Task: estimate the PBEsol result for w-Ga0.75Sc0.25N:In with In at 2.08% of cation sites (stress-free, one quasi-random Ga35Sc12InN48 cell, uniform polarization reversal through the layered hexagonal structure) (remark: not checked against measurements).
Answer: polarization reversal barrier 248.3 meV per formula unit, end-point energy difference of the switching path (final minus initial) at fixed dopant arrangement 3.2 meV per formula unit and half the switched polarization along c 121.3 μC/cm²

Task: estimate the RPBE ΔSCF on r²SCAN+rVV10 geometries result for a Cl atom (bonded to Si of the surface) of reacted SiMe2Cl2 (split into C2H6ClSi (on Ni and Si) and Cl (on Si)) on bare, unpassivated NiSi(010) (space group No. 62, Pnma setting, b shortest) (coverage 0.89 per nm²) (remark: not checked against measurements; the thin slab distorts; the surface is metastable, as it has a lower form; other products may be lower).
Answer: core-level Cl 2p3/2 binding-energy shift (relative to Cl bonded to Si in gaseous SiMe2Cl2, after adding the adsorbate-free surface's work function) -2.42 eV

Q: What does ωB97M-V//ωB97X-D3(BJ) give for the gas-phase dissociative electron attachment e⁻ + InMe(Me-amd) → InMe + Me-amd⁻ (Me-amd: N,N'-dimethylacetamidinato) (remark: not checked against measurements)?
A: The thermodynamic threshold (T = 0 K) is 0.25 eV.

Q: What does r2SCAN give for a Pd dopant on a Si site in zinc-blende Si0.5Ge0.5 (an ordered alloy, in its lowest form at each charge) (remark: the same atoms are lower as another defect; the spin is unsure; not checked against measurements)?
A: The defect relaxation volume for q = 0 is 0.8 Å3, the minimum dE_f/dε over defect orientations for biaxial tensile strain in the (001) plane, charge state 0 is -79 meV/%, the max. slope of formation energy vs. (001) biaxial tensile strain across orientational variants of the defect, charge 0 is 142 meV/%, the dE_f/dε for uniaxial stress ∥ [110] (ε > 0 in tension, q = 0, min. over orientations) is -38 meV/% and the dE_f/dε for uniaxial stress ∥ [110] (ε > 0 in tension, q = 0, max. over orientations) is 69 meV/%.

Task: estimate the r²SCAN+rVV10 on r²SCAN geometries result for interstitial Na in a-Si:H with 10 at.% H (charge +1, Fermi level at mid-gap, mean over cells' lowest sites) (remark: not checked against measurements; a learned potential made the glass; the glass settled further in some cells).
Answer: solution energy referenced to bulk Na -1.14 eV and solution energy relative to a free Na atom -2.27 eV

Task: estimate the r2SCAN result for an interstitial O2 molecule in amorphous In-Ga-Zn oxide (In:Ga:Zn = 4:2:3) (remark: a learned potential made the glass; not checked against measurements, and a related check on crystals missed).
Answer: std. dev. of the (-1/-2) CTL over sites bordering voids 0.31 eV, std. dev. of the (0/-2) CTL over sites bordering voids 0.27 eV and std. dev. of the (0/-1) CTL over sites bordering voids 0.21 eV

Q: What does rev-vdW-DF2//r²SCAN+rVV10 give for the reaction Si2H6(g) → Si2H5* + H* (dissociative adsorption; Si2H5 goes to the P atom and H to the Si atom) at the two atoms of one dimer (bare Si and bare P) on clean Si(001)-(2×1) (2.36 nm² cell) (remark: r2SCAN+rVV10 missed its lab check on barriers)?
A: The forward reaction barrier from the adsorbed state is 0.49 eV, the ΔETS with reactants at infinite separation as reference is -0.05 eV, the ΔE‡_rev is 1.50 eV and the overall energy barrier (largest rise from any state to a later one) is 0.49 eV.

Task: estimate the r2SCAN result for a Zn atom (neighbours O at 1.92, 2.03 and 2.06 Å; H at 1.70 Å; nearest metal Zn at 3.16 Å; 1.7 Å from the defect) at an O vacancy holding one H (charge 0; as H on metal; the missing O was bonded to 4 Zn; nearest metals Zn at 2.0 Å, Zn at 2.0 Å, Zn at 2.0 Å, Zn at 2.2 Å and Zn at 3.2 Å) in amorphous In-Ga-Zn oxide (In:Ga:Zn = 1:3:6) (remark: not checked against measurements; a learned potential made the glass; it may ionize in a larger cell; the isotropic part lacks core polarization; this form is never the stable one in HSE06).
Answer: isotropic HFCC of ⁶⁷Zn 30.0 MHz, principal ⁶⁷Zn HFCC (smallest in magnitude) 27.8 MHz, principal value of A(⁶⁷Zn) with the second-largest magnitude 28.0 MHz and ⁶⁷Zn HFC tensor principal value of greatest magnitude 34.1 MHz

Task: estimate the harmonic transition-state theory on r²SCAN+rVV10//rev-vdW-DF2 result for the reaction acac* + N2H4* → Hacac* + NH2NH* on Mo(110) (Hacac: acetylacetone (enol), acac: acetylacetonate) (remark: the same calculation in rev-vdW-DF2 missed its lab check on barriers).
Answer: log10 of the reverse reaction rate per site in s⁻¹ at unit coverages and 300 °C 5.7

Q: What does HSE06-D3(BJ)//r²SCAN+rVV10 give for the reaction Al* + 3 F* + 2 HBr(g) → Al vacancy + AlFBr2(g) + 2 HF(g) at a top Al atom (originally bonded to 5 F) on a-AlF3 (1.39 nm² cell) (remark: r2SCAN+rVV10 missed its lab check on which materials etch; one site of one small amorphous model)?
A: The overall reaction energy per atom removed is 4.20 eV.

Q: What does scalar-relativistic r²SCAN give for the aluminum–technetium neutral-atom pair in isolation (lowest electronic state found)?
A: The E(HOMO) at a distance of 0.2 Å is -3.54 eV, the E(HOMO) at a distance of 0.25 Å is -3.44 eV, the E(HOMO) at a distance of 0.3 Å is -3.35 eV, the E(HOMO) at a distance of 0.35 Å is -3.28 eV, the E(HOMO) at a distance of 0.4 Å is -3.54 eV and the E(HOMO) at a distance of 0.45 Å is -5.10 eV.

Q: What does LAK on r²SCAN geometries give for an O atom (bonded to 4 Zn; 3.87 Å from the defect) at interstitial H (charge -1; as H on metal; nearest metals Ga at 1.6 Å, Zn at 2.6 Å, Zn at 2.9 Å, Zn at 3.0 Å and Zn at 3.0 Å) in a-In–Ga–Zn–O with cation ratio In:Ga:Zn = 1:1:4 (remark: such values missed their lab check; a learned potential made the glass; usually not the lowest form at this charge)?
A: The oxygen-17 quadrupolar coupling C_Q is 3.76 MHz.